DFT results

| Crystal | Space group | Case | Functional | Average outward relaxation of the first-neighbor shell around the defect [angstrom] | Maximum atomic displacement in the host lattice [angstrom] |
|---|---|---|---|---|---|
| Ba2CN2BrI | Cm | neutral N-on-Br antisite, 28-atom cell | HSE06 | -0.181 | 0.309 |